Task: estimate the r2SCAN+rVV10 result for Au-197 Moessbauer spectrometry of AuSbS₂ (R3̄m, no. 166).
Answer: quadrupole splitting (Au) -4.88 mm/s, field gradient Vzz (Au) -46.0 ×10²¹ V/m² and field gradient's asymmetry (Au) 0.00

Task: estimate the r²SCAN result for the 197Au Mössbauer spectrum of HfAuAl2 (P4/mmm).
Answer: quadrupole splitting (Au) 2.16 mm/s, field gradient Vzz (Au) 20.4 ×10²¹ V/m² and field gradient's asymmetry (Au) 0.00

Task: estimate the r²SCAN result for Au-197 Moessbauer spectrometry of BaAuInGe₂ (I4mm, no. 107).
Answer: quadrupole splitting (Au) -0.19 mm/s, field gradient Vzz (Au) -1.80 ×10²¹ V/m² and field gradient's asymmetry (Au) 0.00

Q: What does r²SCAN give for Au-197 Moessbauer spectrometry of PdAg₄Au (C2/m, no. 12)?
A: The quadrupole splitting (Au) is -0.90 mm/s, the field gradient Vzz (Au) is -8.44 ×10²¹ V/m² and the field gradient's asymmetry (Au) is 0.19.

Q: What does r²SCAN give for the 197Au Mössbauer spectrum of CaRhAu (Imma)?
A: The quadrupole splitting (Au) is -3.32 mm/s, the field gradient Vzz (Au) is -31.3 ×10²¹ V/m² and the field gradient's asymmetry (Au) is 0.07.

Task: estimate the r²SCAN result for the 193Ir Mössbauer spectrum of MoCo2Ir (Cmcm).
Answer: quadrupole splitting (Ir) -0.57 mm/s, field gradient Vzz (Ir) -3.73 ×10²¹ V/m² and field gradient's asymmetry (Ir) 0.02

Task: estimate the r²SCAN result for the 193Ir Mössbauer spectrum of LaNi4Ir (Cmmm).
Answer: quadrupole splitting (Ir) -4.18 mm/s, field gradient Vzz (Ir) -24.7 ×10²¹ V/m² and field gradient's asymmetry (Ir) 0.78

Task: estimate the r2SCAN+rVV10 result for Au-197 Moessbauer spectrometry of RbK₂Au₃Sb₂ (R3̄m, no. 166).
Answer: quadrupole splitting (Au) -4.29 mm/s, field gradient Vzz (Au) -40.1 ×10²¹ V/m² and field gradient's asymmetry (Au) 0.21

Task: estimate the r²SCAN result for Ir-193 Moessbauer spectrometry of Mg₂Ir₂AgZn₅ (P4/mbm, no. 127).
Answer: quadrupole splitting (Ir) -1.68 mm/s, field gradient Vzz (Ir) -10.7 ×10²¹ V/m² and field gradient's asymmetry (Ir) 0.37

Q: What does r²SCAN give for Ir-193 Moessbauer spectrometry of RuIrZn₆ (Pmm2, no. 25)?
A: The quadrupole splitting (Ir) is -0.92 mm/s, the field gradient Vzz (Ir) is -5.95 ×10²¹ V/m² and the field gradient's asymmetry (Ir) is 0.19.

Q: What does r²SCAN give for the 193Ir Mössbauer spectrum of Nb4Rh5Ir (P-1)?
A: The quadrupole splitting (Ir) is -0.78 mm/s, the field gradient Vzz (Ir) is -4.57 ×10²¹ V/m² and the field gradient's asymmetry (Ir) is 0.81.

Task: estimate the r²SCAN result for Ir-193 Moessbauer spectrometry of CaRuIrP₂ (I4̄m2, no. 119).
Answer: quadrupole splitting (Ir) 0.11 mm/s, field gradient Vzz (Ir) 0.69 ×10²¹ V/m² and field gradient's asymmetry (Ir) 0.00

Task: estimate the r²SCAN result for the 193Ir Mössbauer spectrum of V4Mn3Ir (Pmmm).
Answer: quadrupole splitting (Ir) 1.64 mm/s, field gradient Vzz (Ir) 10.2 ×10²¹ V/m² and field gradient's asymmetry (Ir) 0.49

Task: estimate the r²SCAN result for Au-197 Moessbauer spectrometry of La₂GdMg₃Pt₂Au (Amm2, no. 38).
Answer: quadrupole splitting (Au) 0.75 mm/s, field gradient Vzz (Au) 7.03 ×10²¹ V/m² and field gradient's asymmetry (Au) 0.22

Q: What does r2SCAN+rVV10 give for Au-197 Moessbauer spectrometry of AuIrTe₄ (P2/m, no. 10)?
A: The quadrupole splitting (Au) is 2.84 mm/s, the field gradient Vzz (Au) is 26.5 ×10²¹ V/m² and the field gradient's asymmetry (Au) is 0.26.

Q: What does r²SCAN give for Ir-193 Moessbauer spectrometry of YIrCuGe₂ (I4̄m2, no. 119)?
A: The quadrupole splitting (Ir) is -1.81 mm/s, the field gradient Vzz (Ir) is -11.8 ×10²¹ V/m² and the field gradient's asymmetry (Ir) is 0.00.